* orthorhombic B2Ru, (100)-oriented surface, t_film = 5.7 Å: WC WF 5.14 eV
* C11b AlCr2 [#139], point defect Ag_Cr, 1 of 18 replaced: DFT (r2SCAN) lattice constant a 2.932 Å, c lattice constant 8.759 Å, average distance from the dopant site to its 4 nearest neighbors 2.528 Å, relative change in volume per atom 1.653 %
* ZrNiGe [P63mc], (10-10) surface, 10.6 Å film: DFT (r2SCAN) WF 4.80 eV
* AsPtSb [#198]: TPSS (remark: doubtful: it includes the strain energy of another functional's geometry) E_form -0.44 eV per atom